formula; case; theory; remark; result
bare rutile TiO2(110); "surface Ti atom (bonded to 4 O, and to 2 F of the adsorbate; 1.2 Å below the adsorbate-free surface's top heavy atom; Ti-O 1.78 to 2.08 Å, Ti-adsorbate F 1.98 to 2.06 Å) beside reacted MoF6 (split into F4MoO (with O from the slab, on O and Ti) and 2 × F (on Ti)), coverage 0.87 per nm²"; PBEsol ΔSCF on r2SCAN+rVV10 geometries; "its lab check passed, but had no case like this; its calibration, in a metal, may not carry over; other products may be lower; less sure for a transition metal in a compound"; core-level Ti 2p3/2 binding energy (from the vacuum level of the adsorbate-free surface, calibrated to one measured line) 463.26 eV
stack of HfO2 (monoclinic, (010) orientation) between TiN(001) electrodes with its oxygen content raised by 7.5 atoms/nm²; "Ti atom (bonded to 4 N at 1.93 to 2.19 Å and 1 C at 2.08 Å; bonded to the added C; 0.3 Å into the electrode from the electrode's outer plane) at C on O's site (1.0 Å outside the electrode's outer plane) in a stack"; r2SCAN ΔSCF; "atoms' shifts narrowly missed their lab check; one small model of the interface; includes a wider rearrangement of the stack; atoms move off their sites"; "core-level Ti 2p3/2 binding energy (from the Fermi level, calibrated to one measured line) 455.38 eV; core-level Ti 2p binding-energy shift (relative to the mean line inside the electrode without the defect) 0.23 eV"
amorphous HfO2 between Ti3AlC(001) electrodes; "Ti atom (bonded to 1 N at 2.01 Å, 1 O at 2.01 Å, 1 C at 2.08 Å and 2 Al at 2.89 to 3.11 Å; bonded to the added N; in the electrode's outer plane) at interstitial N (0.3 Å outside the electrode's outer plane) in a stack"; r2SCAN ΔSCF; "atoms' shifts narrowly missed their lab check; one small model of the interface; the stack's own moments are left out"; "core-level Ti 2p3/2 binding energy (from the Fermi level, calibrated to one measured line) 454.83 eV; core-level Ti 2p binding-energy shift (relative to the mean line inside the electrode without the defect) 0.61 eV"